DFT results

Within r2SCAN+U, Sr3CoSb2O9 [C2/m, #12] is found to have a V/N of 12.8 A^3/atom.
Within r2SCAN+U, La4Co3MnO12 [P-1, #2] is found to have a μ_0M of 0.50 T.
MgZr5Co6 [Immm, #71] was studied in r2SCAN, where its logarithmic derivative of the magnetic moment with respect to volume equals 1.65 and its bulk modulus B equals 129 GPa.
Within HSE06, BaAuPuS3 [Cmcm] is found to have a theoretical energy band gap of 1.76 eV.
Within r2SCAN+U, Sr4FeOsO8 [Cmmm, #65] is found to have an avg. Bader vol. (Sr) of 16.5 Å³, an avg. Bader vol. (Fe) of 7.2 Å³, an avg. Bader vol. (Os) of 10.2 Å³ and an avg. Bader vol. (O) of 13.8 Å³.
C7H11NO8Sr [P-1, #2] was studied in r2SCAN+rVV10, where its mean Bader charge on strontium atoms equals 1.71 e, its mean Bader charge on carbon atoms equals 0.65 e, its mean Bader charge on oxygen atoms equals -1.28 e, its mean Bader charge on nitrogen atoms equals -1.33 e and its mean Bader charge on hydrogen atoms equals 0.48 e.
Within r2SCAN, MgPd2Ag6 [C2/m, #12] is found to have an imaginary dielectric function ε_2 (interband only) at 0.5 eV of 69, an imaginary dielectric function ε_2 (interband only) at 0.75 eV of 33, an imaginary dielectric function ε_2 (interband only) at 1 eV of 12, an imaginary dielectric function ε_2 (interband only) at 1.25 eV of 6.0, an imaginary dielectric function ε_2 (interband only) at 1.5 eV of 4.4 and an imaginary dielectric function ε_2 (interband only) at 2 eV of 5.7.
Within r2SCAN+rVV10, Ag2TeSe4 [Pbam, #55] is found to have a real part of the dielectric function at 633 nm of 0.27 and an imaginary dielectric function ε_2(633 nm) of 13.